crystal, space group, theory, wavenumber of the lowest-lying optical phonon at the Brillouin zone centre (negative if imaginary) [cm^-1], mean electronic dielectric constant ε∞, direction-averaged n(0), linear birefringence (e-ray index minus o-ray index)
ZnHfO₃ (zinc hafnium oxide), #161, DFT-PBEsol, 80.08, 4.762, 2.182, -0.027